Computed values

Crystal; Symmetry; Theory; Remark; Energy relative to the composition-weighted average of Ba₄SbSe₂Br and Pb₄SbSe₂Br in their I4/mmm forms [meV per atom]
Ba2Pb2SbSe2Br; I4/mmm; DFT (PBEsol); doubtful: the cell and its end members may not have kept one structure; 20.30